According to r²SCAN+rVV10, single zirconium adatom on suspended monolayer WS₂ (1H polytype) without defects (at the energy maximum along the penetration reaction coordinate) has a deformation energy, E_def, of the 2D sheet of 8.95 eV. At the r²SCAN+rVV10 level, one W atom on free-standing monolayer 1H-WS2 with two S vacancies, one in each face and as close as they can be (at the transition state for passing through) shows a deformation energy, E_def, of the 2D sheet of 5.39 eV. At the r²SCAN+rVV10 level, Pb single atom on defective free-standing 1H-WS₂ monolayer with a four-atom vacancy (1 W + 3 neighbouring S) cut from the upper side (at the energy maximum along the penetration reaction coordinate) shows a deformation energy, E_def, of the 2D sheet of 2.77 eV. According to r²SCAN+rVV10, one Sn atom on a free-standing h-BN sheet, one layer thick, with a 21.8° grain boundary built from 5-7 dislocation cores with B-B bonds (at the energy maximum along the penetration reaction coordinate) has a deformation energy, E_def, of the 2D sheet of 10.67 eV. According to r²SCAN+rVV10, single Rh atom on freestanding graphene with a divacancy whose 4 edge carbons each bind a single H (at the energy maximum along the penetration reaction coordinate) has a deformation energy, E_def, of the 2D sheet of 1.72 eV. At the r²SCAN+rVV10 level, single sodium adatom on suspended monolayer WS₂ (1H polytype) without defects (at the energy maximum along the penetration reaction coordinate) shows a deformation energy, E_def, of the 2D sheet of 8.07 eV. According to r²SCAN+rVV10, lone W adatom on a suspended h-BN sheet, one layer thick, with a tetravacancy of one N and its three neighbours, its 6 edge atoms each saturated with one H (at the energy maximum along the penetration reaction coordinate) has a deformation energy, E_def, of the 2D sheet of 1.85 eV. At the r²SCAN+rVV10 level, isolated Ni atom on suspended pristine single-layer h-BN (at the energy maximum along the penetration reaction coordinate) shows a deformation energy, E_def, of the 2D sheet of 9.74 eV. At the r²SCAN+rVV10 level, single Ti atom on freestanding graphene with a divacancy whose 4 edge carbons each bind a single H (at the energy maximum along the penetration reaction coordinate) shows a deformation energy, E_def, of the 2D sheet of 2.93 eV. According to r²SCAN+rVV10, one Sn atom on free-standing graphene with a divacancy whose 4 rim atoms are replaced by O (at the transition state for passing through) has a deformation energy, E_def, of the 2D sheet of 4.22 eV.